DFT results

The point defect As(Ge) in GeSi4C [P3m1, trigonal] (sublattice concentration 1/4) was studied in DFT-PBEsol, where its DOS within ~0.4 eV of EF equals 0.142 states/eV per atom.

TiTaSi4 [F222, orthorhombic] was studied in DFT-PBE, where its DOS within ~0.4 eV of EF equals 0.269 states/eV per atom.

Within DFT-PBE, the point defect V(Ge)^0 (next to 6 Ge) in Ge5As3 [Pm-3m, cubic] (calculated in a cell of 32 atoms) is found to have a DOS within ~0.4 eV of EF of 0.442 states/eV per atom.

Within DFT-PBE, the point defect Nb(Ti) (site 2 of 2) in Ti2HfCN2 [Imm2, orthorhombic] (sublattice concentration 1/10) is found to have a DOS within ~0.4 eV of EF of 0.351 states/eV per atom.